Ni$_3$PdGeSi [P3m1], (11$\bar{2}$0) slab, 4.0 Å slab by DFT (r2SCAN) -> surface energy 1.63 J/m²
Sn$_2$Nb [I4/mmm], (100) slab, 7.3 Å slab by PET-MAD-S 1.6 (machine-learned potential) -> surface energy 1.43 J/m²